We ran PW91 on the ordered ZnSe$_{0.5}$Te$_{0.5}$(11$\bar{2}$0) surface [P3m1, no. 156] (6.1 Å thick film) and found that its surface energy is 0.29 J/m2.